First-principles data

With r2SCAN+D3(BJ), we obtain for Bi_Te (2-fold site) in S1 Sb2 Te2 (C2/m, monoclinic) (8.33% Bi) a cell parameter a of 15.28 Å, a lattice constant b of 4.150 Å, a length of lattice vector c of 9.541 Å, an average bond length at the dopant site (2 nearest neighbors) of 2.995 Å and an atomic volume change ΔΩ/Ω0 of -1.304 %.
With DFT-PBE, we obtain for the indium gallium aluminum nitride In2GaAlN4 (P3m1, trigonal) a cell parameter a of 3.367 Å and a length of lattice vector c of 11.03 Å.
With DFT-r2SCAN, we obtain for the tantalum niobium nitride Ta4NbN5 (P-6m2, hexagonal) a cell parameter a of 2.943 Å and a length of lattice vector c of 14.43 Å.
Calculations on 2H-GaSb with DFT-PBEsol yield a cell parameter a of 4.307 Å, a length of lattice vector c of 7.097 Å, a density of 5.577 g/cm³, a mean distance to the closest neighbouring atom of 2.642 Å and a smallest interatomic separation of 2.642 Å. As measured, GaSb (zinc blende, F-43m) has a density of 5.6146 g/cm³ (300 K, X-ray density).
With DFT (LDA), we obtain for Ga_Ti in rutile TiO2 (P4_2/mnm, tetragonal) (1 in 8) a cell parameter a of 4.544 Å, a length of lattice vector c of 2.922 Å, an average bond length at the dopant site (6 nearest neighbors) of 1.961 Å and an atomic volume change ΔΩ/Ω0 of -0.009 %.
Calculations on NaLiSc2Te4 (P4/mmm) with DFT-PBE yield a cell parameter a of 6.032 Å and a length of lattice vector c of 5.854 Å.
With DFT-PBEsol, we obtain for Ge1 Si4 (R3m, rhombohedral) a cell parameter a of 3.881 Å and a length of lattice vector c of 47.47 Å.
With DFT-PBE, we obtain for Cu1 In1 S1 Se1 (R3m, rhombohedral) a cell parameter a of 4.023 Å, a length of lattice vector c of 20.12 Å, a density of 5.112 g/cm³, a mean distance to the closest neighbouring atom of 2.445 Å and a smallest interatomic separation of 2.341 Å.